Calculated properties

formula; space group; method; first 4f–5d transition energy of divalent europium in absorption [eV]; 5d → 4f emission energy Eem of Eu²⁺ [eV]
barium metasilicate; P212121, #19; r2SCAN+U ΔSCF, scaled to measurement; 2.92; 1.81